Simulation summary

Compound	System	Method	Remark	Result
α-cristobalite SiO2(101) with 4.9 single silanols per nm²	band of the O-H stretch of hydrogen-bonded OH bonded to Si (the higher in wavenumber of 2 such; one mode per cell) at the reacting site after the step O-H* + Hf(OMe)4 → O-Hf(OMe)3* + MeOH, 1.6 nm² cell	GGA-PBEsol	the product may have lower forms	mean internuclear distance r of the bonds taking part in the stretch 0.997 Å
a-InGaZnO₄ at a low density of 4.75 g/cm³	O atom (bonded to 3 In at 2.01 to 2.13 Å), defect-free, quenched sample 6	r2SCAN with semicore states	such values missed their lab check; a learned potential made the glass	¹⁷O quadrupolar coupling constant C_Q 4.43 MHz
free-standing (001) slab of polar orthorhombic (Pca21) HfO₂ with 12 cation layers	polar axis c, with 1 × (F⁻ added on the positive face and O replaced by F on the negative face) per 26 Å² cell	r2SCAN+rVV10	not checked against measurements	bond length averaged over cation layer 7 counting inward from the face toward which the polarization points 2.131 Å; bond length averaged over cation layer 8 counting inward from the face toward which the polarization points 2.131 Å; bond length averaged over cation layer 9 counting inward from the face toward which the polarization points 2.131 Å; bond length averaged over cation layer 10 counting inward from the face toward which the polarization points 2.132 Å; bond length averaged over cation layer 11 counting inward from the face toward which the polarization points 2.133 Å; bond length averaged over cation layer 12 counting inward from the face toward which the polarization points 2.086 Å
SiH2(NEt2)2 adsorbed on bare Ru(0001)	coverage 0.63 per nm², intact	r2SCAN+rVV10	at best metastable, as a reacted form is lower in r2SCAN+rVV10	shortest H(adsorbate)-Ru(surface) bond length 1.97 Å; largest change in C–H bond distance upon adsorption 0.049 Å; largest change in Si–N bond distance upon adsorption 0.031 Å; largest change in C–N bond distance upon adsorption -0.021 Å